Simulation summary

Q: What does r2SCAN+rVV10 give for a-Bi0.53Pb0.28Al0.19O1.36 (remark: a learned potential made the glass; this method failed its lab check; its conductivities tend to be low)?
A: The Allen-Feldman thermal conductivity (600 K) is 0.476 W/(m K).

Q: What does r2SCAN+rVV10 give for amorphous Si42Al34Mg24 oxide (remark: a learned potential made the glass; this method failed its lab check; its conductivities tend to be low)?
A: The Allen-Feldman thermal conductivity (100 K) is 0.496 W/(m K), the Allen-Feldman thermal conductivity (150 K) is 0.725 W/(m K), the Allen-Feldman thermal conductivity (200 K) is 0.886 W/(m K), the Allen-Feldman thermal conductivity (250 K) is 1.00 W/(m K), the Allen-Feldman thermal conductivity (400 K) is 1.20 W/(m K) and the Allen-Feldman thermal conductivity (500 K) is 1.26 W/(m K).

Q: What does r2SCAN+rVV10 give for a-In0.67Ga0.14Zn0.11Al0.08O1.45 (remark: a learned potential made the glass; this method failed its lab check; its conductivities tend to be low)?
A: The Allen-Feldman thermal conductivity (100 K) is 0.440 W/(m K), the Allen-Feldman thermal conductivity (150 K) is 0.577 W/(m K), the Allen-Feldman thermal conductivity (200 K) is 0.671 W/(m K), the Allen-Feldman thermal conductivity (250 K) is 0.735 W/(m K), the Allen-Feldman thermal conductivity (400 K) is 0.833 W/(m K) and the Allen-Feldman thermal conductivity (500 K) is 0.862 W/(m K).

Task: estimate the r2SCAN+rVV10 result for a-Al0.5Y0.5Ox (remark: a learned potential made the glass; this method failed its lab check; its conductivities tend to be low).
Answer: Allen-Feldman thermal conductivity (100 K) 0.450 W/(m K), Allen-Feldman thermal conductivity (150 K) 0.640 W/(m K), Allen-Feldman thermal conductivity (200 K) 0.777 W/(m K), Allen-Feldman thermal conductivity (250 K) 0.873 W/(m K), Allen-Feldman thermal conductivity (400 K) 1.03 W/(m K) and Allen-Feldman thermal conductivity (500 K) 1.08 W/(m K)

Task: estimate the r2SCAN+rVV10 result for amorphous hafnium magnesium aluminum oxynitride (Hf0.5Mg0.26Al0.24O0.648N0.648) (remark: a learned potential made the glass; this method failed its lab check; its conductivities tend to be low).
Answer: Allen-Feldman thermal conductivity (100 K) 0.363 W/(m K), Allen-Feldman thermal conductivity (150 K) 0.517 W/(m K), Allen-Feldman thermal conductivity (200 K) 0.638 W/(m K), Allen-Feldman thermal conductivity (250 K) 0.729 W/(m K), Allen-Feldman thermal conductivity (400 K) 0.881 W/(m K) and Allen-Feldman thermal conductivity (500 K) 0.929 W/(m K)

Q: What does r2SCAN+rVV10 give for a-Te0.44As0.3Ge0.26 (remark: a learned potential made the glass; this method failed its lab check; its conductivities tend to be low)?
A: The Allen-Feldman thermal conductivity (100 K) is 0.132 W/(m K), the Allen-Feldman thermal conductivity (150 K) is 0.138 W/(m K), the Allen-Feldman thermal conductivity (200 K) is 0.141 W/(m K), the Allen-Feldman thermal conductivity (250 K) is 0.142 W/(m K), the Allen-Feldman thermal conductivity (400 K) is 0.143 W/(m K) and the Allen-Feldman thermal conductivity (500 K) is 0.144 W/(m K).

Task: estimate the r2SCAN+rVV10 result for a-Ti0.85W0.08Zr0.07O2.08 (remark: a learned potential made the glass; this method failed its lab check; its conductivities tend to be low).
Answer: Allen-Feldman thermal conductivity (100 K) 0.487 W/(m K), Allen-Feldman thermal conductivity (150 K) 0.716 W/(m K), Allen-Feldman thermal conductivity (200 K) 0.883 W/(m K), Allen-Feldman thermal conductivity (250 K) 1.00 W/(m K), Allen-Feldman thermal conductivity (400 K) 1.20 W/(m K) and Allen-Feldman thermal conductivity (500 K) 1.27 W/(m K)

Q: What does r2SCAN+rVV10 give for a-Hf0.53Ti0.47Ox (remark: a learned potential made the glass; this method failed its lab check; its conductivities tend to be low)?
A: The Allen-Feldman thermal conductivity (600 K) is 1.10 W/(m K).

Q: What does r2SCAN+rVV10 give for amorphous Ti74Hf19Ba7 oxide (remark: a learned potential made the glass; this method failed its lab check; its conductivities tend to be low)?
A: The Allen-Feldman thermal conductivity (600 K) is 1.16 W/(m K).

Q: What does r2SCAN+rVV10 give for an amorphous solid of 4.7% H, 51.9% N, 43.4% Si by atoms, at 2.8 g/cm³ (remark: a learned potential made the glass; this method failed its lab check; its conductivities tend to be low)?
A: The Allen-Feldman thermal conductivity (100 K) is 0.480 W/(m K), the Allen-Feldman thermal conductivity (150 K) is 0.775 W/(m K), the Allen-Feldman thermal conductivity (200 K) is 1.00 W/(m K), the Allen-Feldman thermal conductivity (250 K) is 1.17 W/(m K), the Allen-Feldman thermal conductivity (400 K) is 1.46 W/(m K) and the Allen-Feldman thermal conductivity (500 K) is 1.56 W/(m K).

Q: What does r2SCAN+rVV10 give for amorphous Si84Al10B6 oxide (remark: a learned potential made the glass; this method failed its lab check; its conductivities tend to be low)?
A: The Allen-Feldman thermal conductivity (600 K) is 1.15 W/(m K).

Task: estimate the r2SCAN+rVV10 result for a-Hf0.7Al0.3O1.85 (remark: a learned potential made the glass; this method failed its lab check; its conductivities tend to be low).
Answer: Allen-Feldman thermal conductivity (600 K) 1.03 W/(m K)

Q: What does r2SCAN+rVV10 give for a-Se0.55Ge0.31As0.14 (remark: a learned potential made the glass; this method failed its lab check; its conductivities tend to be low)?
A: The Allen-Feldman thermal conductivity (600 K) is 0.171 W/(m K).

Q: What does r2SCAN+rVV10 give for amorphous silicon lanthanum zirconium oxynitride (Si0.52La0.25Zr0.23O1.557N0.212) (remark: a learned potential made the glass; this method failed its lab check; its conductivities tend to be low)?
A: The Allen-Feldman thermal conductivity (100 K) is 0.370 W/(m K), the Allen-Feldman thermal conductivity (150 K) is 0.502 W/(m K), the Allen-Feldman thermal conductivity (200 K) is 0.594 W/(m K), the Allen-Feldman thermal conductivity (250 K) is 0.659 W/(m K), the Allen-Feldman thermal conductivity (400 K) is 0.772 W/(m K) and the Allen-Feldman thermal conductivity (500 K) is 0.811 W/(m K).

Task: estimate the r2SCAN+rVV10 result for amorphous silicon aluminum strontium oxynitride (Si0.58Al0.33Sr0.09O1.122N0.415) (remark: a learned potential made the glass; this method failed its lab check; its conductivities tend to be low).
Answer: Allen-Feldman thermal conductivity (100 K) 0.445 W/(m K), Allen-Feldman thermal conductivity (150 K) 0.666 W/(m K), Allen-Feldman thermal conductivity (200 K) 0.827 W/(m K), Allen-Feldman thermal conductivity (250 K) 0.945 W/(m K), Allen-Feldman thermal conductivity (400 K) 1.15 W/(m K) and Allen-Feldman thermal conductivity (500 K) 1.22 W/(m K)

Q: What does r2SCAN+rVV10 give for a-Hf₀.₅₂Al₀.₄₈Ox (remark: a learned potential made the glass; this method failed its lab check; its conductivities tend to be low)?
A: The Allen-Feldman thermal conductivity (100 K) is 0.378 W/(m K), the Allen-Feldman thermal conductivity (150 K) is 0.561 W/(m K), the Allen-Feldman thermal conductivity (200 K) is 0.710 W/(m K), the Allen-Feldman thermal conductivity (250 K) is 0.822 W/(m K), the Allen-Feldman thermal conductivity (400 K) is 1.01 W/(m K) and the Allen-Feldman thermal conductivity (500 K) is 1.08 W/(m K).